* LaCu2Sn2(100) surface (P4/nmm, #129), d_slab = 6.7 Å: PBE+D3(BJ) vacuum work function 3.95 eV
* Mg8LaPr3 (P-4m2): DFT-PBE DOS within ~0.4 eV of E_F 1.995 states/eV per atom, spin polarization P close to the Fermi level 53.49 %, maximum site-projected spin moment 2.404 Bohr magnetons, ΔE_mix vs. Fd-3m Mg2Pr and Fd-3m Mg2La 2.206 meV per atom
* NbPt2Si3 (Pmc21), neutral Nb-on-Pt antisite (5-fold site), 24-atom cell, from the pure elements: PET-OMAD-S (machine-learned potential) ΔE_f 2.07 eV
* Ge3Si(10-10) surface (P6_3mc, #186), slab thickness 6.9 Å, H-passivated: DFT-HSE06 ionization potential 5.00 eV